Computed values

Calculations on NbVInC (space group P-3m1) with r2SCAN yield a formation energy of -0.49 eV/atom. With RPA@r2SCAN, we obtain for Au3In (space group Pm-3m) a formation energy of -0.13 eV/atom. With r2SCAN, we obtain for orthorhombic ZrFe₃Co₂ (space group Imm2) a formation energy of -0.17 eV/atom. With optPBE-vdW, we obtain for ScNi2Si2 (space group I4/mmm) a formation energy of -0.74 eV/atom. With SevenNet-0 (machine-learned potential), we obtain for MgY2SnO6 (space group R-3) a formation energy of -2.79 eV/atom. With rev-vdW-DF2, we obtain for orthorhombic NbSi₂ (space group Cmcm) a formation energy of -0.35 eV/atom. When NbSi2 (P6222) is measured, the formation enthalpy is -138.2 kJ/mol. With BLYP, we obtain for orthorhombic BeCdO₂ (space group Pmn2₁) a formation energy of -1.84 eV/atom. With LDA, we obtain for tetragonal Ni₂AuSn (space group I4/mmm) a formation energy of -0.16 eV/atom. Calculations on monoclinic InGaAl₂Sb₃As (space group Cm) with PET-OMAD-S (machine-learned potential) yield a formation energy of -0.14 eV/atom. With r2SCAN+rVV10, we obtain for monoclinic Ti₂Pd₃ (space group C2/m) a formation energy of -0.59 eV/atom. Calculations on monoclinic Ag₂HgGeS₃Se (space group Cm) with PBEsol yield a formation energy of -0.22 eV/atom. Calculations on orthorhombic ordered ZnSe₀.₂Te₀.₈ (space group Imm2) with PBEsol+D3(BJ) yield a formation energy of -0.20 eV/atom. With r2SCAN, we obtain for GaAl3As2Sb2 (space group P3m1) a formation energy of -0.36 eV/atom. Calculations on cubic Li₆PO₅I (space group F4̄3m) with r2SCAN yield a formation energy of -2.32 eV/atom. Calculations on tetragonal BaWO₄ with r2SCAN yield a formation energy of -2.88 eV/atom. Experimentally, BaWO4 (I41/a) has a formation enthalpy of -402 kcal/mol (298 K). With HSE06, we obtain for orthorhombic WRh₂ (space group Cmcm) (remark: doubtful: it includes the strain energy of another functional's geometry) a formation energy of -0.28 eV/atom.